zirconium selenide (Zr3Se5) (space group Cmc21) / r²SCAN+rVV10 / formation energy -1.6 eV per atom
strontium gallium sulfide (SrGaS3) (space group P21/c) / DFT-r2SCAN / volume 24 Å³ per atom